Simulation summary

pristine Ru(0001) compared with an amorphous Si3N4 surface carrying 4.3 NH2 and 4.3 NH groups per nm², initial uptake of bis(ethylcyclopentadienyl)ruthenium after the inhibitor 2,2,6,6-tetramethyl-3,5-heptanedione (enol) (100 Pa; a layer with a one-molecule gap in each cell wherever it stays), at 10 Pa precursor | transition-state theory on r2SCAN+rVV10 (no better than guessing on published processes) (remark: this method missed its lab check on sticking probabilities; first steps on ideal surfaces, not a film's selectivity; one patch of a glass that a learned potential made; the slab has a lower form; this approach missed its lab check on selectivity; uptake on Ru(0001) is rough; uptake on Si3N4 is rough) | log10 of the uptake rate ratio of Ru(0001) to Si3N4 at 150 °C: 24.2 | log10 of the uptake rate ratio of Ru(0001) to Si3N4 at 250 °C: 20.6 | log10 of the uptake rate ratio of Ru(0001) to Si3N4 at 350 °C: 17.9